Simulation summary

When Fm-3m CaO(100) on Fd-3m ZnAl2S4(110) is calculated with r2SCAN+rVV10, the work of separation per unit area is 0.702 J m⁻², the shortest film–substrate distance is 1.77 Å and the interfacial dipole is -1.85 eV.